Calculated properties

Compound, Space group, Method, Density of states within about 0.4 eV of the Fermi energy [states/eV per atom], GH [GPa], Polycrystalline Young's modulus (Hill) [GPa], Hill-averaged Poisson ratio, Isotropic aggregate VP [km s⁻¹], Transverse sound velocity vt of the polycrystalline aggregate [km s⁻¹]
PbRh₃, Fmmm, HSE06 hybrid DFT, 0.805, 45.14, 126.5, 0.401, 4.445, 1.810